Calculated properties

Calculations on the reaction O-Hf(C5H5)(NMe2)2* + NH3 → O-Hf(C5H5)(NH2)(NMe2)* + HNMe2 (co-reactant's ligand exchange; following O-H* + HfCp(NMe2)3 → O-Hf(C5H5)(NMe2)2* + HNMe2; the grafted Hf is bonded to one O of the surface) on SiO2(101) surface (α-cristobalite) bearing 4.9 OH/nm² as single silanols (1.63 nm² cell) with rev-vdW-DF2//r2SCAN+rVV10 (remark: r2SCAN+rVV10 missed its lab check on barriers; a higher saddle may lie on the way; a lower path may exist) yield a transition-state energy relative to the adsorbed state of 1.20 eV and a ΔETS with reactants at infinite separation as reference of 0.51 eV.
Calculations on the reaction H2(g) + Cl* → H* + HCl(g) (exchange with a surface group; the two bonds swap partners) at a surface Si atom on Cl-covered Si(111) (1.15 nm² cell) with HSE06-D3(BJ)//r2SCAN+rVV10 with a CCSD(T) cluster correction (remark: not checked against measurements; a higher saddle may lie on the way) yield a transition-state energy relative to the adsorbed state of 2.55 eV, a ΔETS with reactants at infinite separation as reference of 2.51 eV and an activation energy of the reverse reaction starting from the adsorbed products of 1.99 eV.